- short-circuited W(110)/Hf0.5Zr0.5O2(001)/W(110) capacitor with a polar Pca2_1 film, 8-cation-layer monodomain ordered-alloy film, abrupt interfaces, body-centered cubic tungsten strained to match, cubic fluorite as the polarization reference: r2SCAN+rVV10 (remark: this method missed its lab check; includes any change in the interface's bonding) change in the electron barrier on polarization switching (pointing away from the electrode minus toward it) -0.27 eV, change in the electron barrier on polarization switching (pointing away from the electrode minus toward it, scaled to a thick film) -0.25 eV, effective screening length -0.020 Å